* HgLaGe in C2/m: r2SCAN zz component of the Hg electric-field-gradient tensor in its principal axis system 10.1 ×10²¹ V/m², EFG asymmetry (Hg) 0.70
* IrCoSb2 in P-3m1: r2SCAN Ir quadrupolar coupling magnitude 262 MHz, Ir NQR frequency ν_NQR (highest line) 131 MHz
* ZnO (zinc oxide), on the r2SCAN structure: evGW0 calculated band gap 3.51 eV; vs measured: band gap = 3.37 eV (wurtzite, bulk)
* Sm9Sb5O5 in P4/n: r2SCAN ΔHf -2.42 eV/atom
* OsRb3Cl8 in P63mc, 189Os Mössbauer resonance: r2SCAN+rVV10 Mössbauer quadrupole coupling of osmium -3.84 mm/s, zz component of the Os electric-field-gradient tensor in its principal axis system -5.39 ×10²¹ V/m², EFG asymmetry (Os) 0.00
* Pt2Pd5Ni5 in C2/m: r2SCAN zz component of the Pt electric-field-gradient tensor in its principal axis system -3.79 ×10²¹ V/m², EFG asymmetry (Pt) 0.66
* Rh4FeTi5 in P4/mmm: r2SCAN+SOC orbital magnetic moment of iron with spins along c 0.027 μ_B, Fe orbital moment for magnetization along the a axis 0.026 μ_B
* Co2RhIr2 in P-3m1: r2SCAN zz component of the Ir electric-field-gradient tensor in its principal axis system 3.76 ×10²¹ V/m², EFG asymmetry (Ir) 0.00, Ir quadrupolar coupling magnitude 74.3 MHz, Ir NQR frequency ν_NQR (highest line) 37.1 MHz
* Bi2WO10Te2 in C2/c, vacancy on the Bi sublattice: HSE06 (remark: further charges may be stable) (1+/1−) transition level above the valence band 1.05 eV
* Ti2La2O5Se2 in C2/m, conduction electrons: HSE06+SOC peak relaxation-time-normalized power factor at room temperature with S at least 100 μV K⁻¹ in absolute value 5.0 ×10¹⁰ W/(m K² s)
* AuAgZr in Imm2: r2SCAN EFG asymmetry (Ag) 0.58
* Mn2SrS4 in Fdd2: r2SCAN+SOC orbital moment μL of Mn for b-axis magnetisation -0.001 μ_B, orbital magnetic moment of manganese with spins along c 0.004 μ_B
* SnRb2As2 in Ibam: HSE06+SOC σa/τ (undoped, 900 K) 0.00019 ×10¹⁸ per Ω m s, b-axis electrical conductivity per relaxation time σ/τ of the undoped material at 900 K 0.00019 ×10¹⁸ per Ω m s, intrinsic c-axis conductivity per unit relaxation time (σc/τ) at T = 900 K 0.00052 ×10¹⁸ per Ω m s
* Zn8Au2Ir in Immm: r2SCAN Au quadrupolar coupling magnitude 155 MHz, Au NQR frequency ν_NQR (highest line) 79.7 MHz
* GaFe12Si3 in R-3m: r2SCAN+SOC magnetic anisotropy energy density 0.40 MJ/m³, magneto-crystalline anisotropy energy E_MCA 0.038 meV per magnetic atom, anisotropy field Ba 0.57 T, magnetic hardness parameter 0.40, BH_max limit 540 kJ/m³
* Al2Ge2O7 in C2/c, Mg on Al's site: r2SCAN with HSE06 band edges (3+/2+) triple donor level above the valence band 0.41 eV
* AuCu3Pd4 in Pmma, 197Au Mössbauer resonance: r2SCAN Au quadrupole splitting -0.24 mm/s, zz component of the Au electric-field-gradient tensor in its principal axis system -2.05 ×10²¹ V/m², EFG asymmetry (Au) 0.75
* ScCeRb2Se4 in P2/m: HSE06 calculated band gap 2.51 eV
* CrSc2K3Se6 in C2/m: r2SCAN+rVV10 shifted to the HSE06 gap direct absorption edge (α = 10 μm⁻¹) 2.89 eV
* NaSr3Be3B3O9F4 in R3m: r2SCAN root-mean-square displacement of Na along one axis at 298 K 0.140 Å, root-mean-square displacement of Sr along one axis at 298 K 0.096 Å, root-mean-square displacement of Be along one axis at 298 K 0.087 Å, root-mean-square displacement of B along one axis at 298 K 0.087 Å, root-mean-square displacement of O along one axis at 298 K 0.107 Å, root-mean-square displacement of F along one axis at 298 K 0.105 Å
* Sc7PtCl12 in R-3: r2SCAN shifted to the HSE06 gap absorption coefficient at 589 nm from direct transitions 14 per μm
* Ni9IrGe2 in P4/mmm: r2SCAN+SOC magnetic anisotropy energy density -4.40 MJ/m³, magneto-crystalline anisotropy energy E_MCA -0.62 meV per magnetic atom
* CaLaO4 in Cm: r2SCAN root-mean-square displacement of Ca along one axis at 298 K 0.093 Å, root-mean-square displacement of La along one axis at 298 K 0.080 Å, root-mean-square displacement of O along one axis at 298 K 0.117 Å
* AlInN2(110) [wurtzite (10-10)]/BiOI(001): r2SCAN+rVV10 with HSE06 band edges (remark: this method missed its lab check) CBO (AlInN2 relative to BiOI) 1.83 eV